MgZrCo (Cmcm), at 3 GPa
functional: PBEsol
calculated band gap: 0.00 eV

Na2SnCl4F2 (C2/m)
functional: RS-DDH
calculated band gap: 5.84 eV

CoBiS (Pmn21)
functional: HSE06
remark: doubtful
calculated band gap: 0.28 eV

Be3Hg3S4Se2 (P3m1)
functional: LDA
calculated band gap: 0.00 eV

YAlF6 (Fm-3m), (001) biaxial strain, ε = +1.5%
functional: HSE06
calculated band gap: 9.39 eV

FrPdS2 (Cmcm)
functional: HISS
calculated band gap: 0.00 eV

TlVF6 (R-3m), using the TlTaF6 cell parameters
functional: GW (G₀W₀@r2SCAN)
calculated band gap: 6.74 eV

MgY3O (Pm-3m)
functional: LDA+U+SOC
calculated band gap: 0.00 eV

NaBrF2 (P6_3/mmc), -1.5% [0001] uniaxial strain
functional: HSE06
calculated band gap: 3.28 eV

LuPd2Sn (Fm-3m)
functional: PBEsol
calculated band gap: 0.00 eV
experiment: band gap 0 eV (BiF3 type, a metal, no gap)

Ti2NbMoN2 (Imm2)
functional: HISS
calculated band gap: 0.00 eV

Zn4O3S (I-42m), pressurized to 4 GPa
functional: HSE06
calculated band gap: 2.42 eV

CuSn4 (Ccce), +1% [010] uniaxial strain
functional: r²SCAN
calculated band gap: 0.00 eV

ordered Cs2NaAs0.5P0.5 (P-6m2)
functional: HSE06
remark: doubtful: it relaxed to a cell whose proportions differ from the given one's by over 8%
calculated band gap: 0.71 eV

PbSi4C3Ge2 (Cm)
functional: LDA
calculated band gap: 0.00 eV

Fr2AsCl5 (I4mm), (001) biaxial strain, ε = +1.5%
functional: LDA+SOC
calculated band gap: 3.18 eV

Au5InF8 (I-4), using the Ag5InF8 cell parameters
functional: PBEsol
calculated band gap: 0.00 eV

ordered CsPbCl2.5Br0.5 (Amm2)
functional: r²SCAN
calculated band gap: 2.64 eV

Ba2SrPbSe4 (P2/m), (001) biaxial strain, ε = +2.25%
functional: TASK
calculated band gap: 3.31 eV

GeC (P4_2/mnm), using the SiC cell parameters
functional: B1WC
calculated band gap: 2.93 eV

BiF3 (Cmcm)
functional: r2SCANh
calculated band gap: 6.24 eV

MgPb2I6 (C2/m), +1.5% uniaxial strain along [010]
functional: PBEsol+D3(BJ)
calculated band gap: 2.36 eV

BaZnAsH (P3m1)
functional: HSE06
calculated band gap: 1.84 eV

ordered Ga0.75Al0.25P0.25As0.75 (Pmm2), (001) plane strained biaxially by +1.5%, remaining dimensions unchanged
functional: revM06
calculated band gap: 3.08 eV

ordered In0.25Ga0.75P0.5As0.5 (Cm)
functional: PBEsol
calculated band gap: 0.66 eV

ordered Sr1.5Ca0.5PbSnO6 (P1)
functional: r²SCAN
calculated band gap: 1.69 eV

SnSi5C6 (P3m1), (0001) biaxial strain, ε = -2.4%
functional: GFN1-xTB (tight binding)
calculated band gap: 1.59 eV

ordered Mg0.5Cd0.5Cu (Fm-3m)
functional: SG4
calculated band gap: 0.00 eV

Pb4S3Se3Te2 (P3m1)
functional: HSE06
calculated band gap: 0.00 eV

Li4AgAu3Se4 (C2/m), on the lattice of Li4AgAu3S4
functional: PBEsol
calculated band gap: 0.99 eV

Nb2PtCu (C2/m)
functional: HISS
calculated band gap: 0.00 eV

BaSrCa2As2O (I4mm)
functional: RS-DDH
calculated band gap: 1.56 eV